NaPbCuS2 in No. 13 by r2SCAN -> hole effective mass at 4° from [10−1] 0.49 m₀, hole effective mass at 2° from [101] 0.70 m₀, m*h,b 0.95 m₀
KCoIrSe3 in P21/m by r2SCAN -> mh* along [101] 2.5 m₀, m*h,b 8.3 m₀, hole effective mass at 9° from [10−1] 35 m₀
LaLuO3 in R-3c by r2SCAN -> m* of holes parallel to the (001) plane 1.5 m₀, effective hole mass along the crystallographic c axis 0.91 m₀
AgVI3 in No. 148 by r²SCAN+U+rVV10 -> m* of holes parallel to the (001) plane 2.0 m₀, effective hole mass along the crystallographic c axis 6.5 m₀
Na3PaU2N6 in No. 12 by r2SCAN -> effective hole mass along the crystallographic c axis 7.2 m₀
LaAgO2 in No. 194 by r2SCAN -> m* of holes parallel to the (001) plane 3.5 m₀, effective hole mass along the crystallographic c axis 4.7 m₀
BaIn2TiF8 in No. 10 by r²SCAN+U -> m*h,b 0.67 m₀, effective mass of holes at 11° to the bc-plane normal 1.6 m₀, mh* (11° from c) 8.1 m₀
Lu2ZrO5 in Cmcm by r2SCAN -> effective hole mass along the crystallographic c axis 1.4 m₀, m*h,b 2.5 m₀, hole effective mass along a 2.6 m₀